Computed values

hexagonal-diamond germanium (space group P63/mmc, #194), +0.8% uniaxial strain parallel to [11-20]
functional: DFT-PBEsol
strain energy per atom: 0.528 meV atom⁻¹
σ (uniaxial, tension positive): 0.951 GPa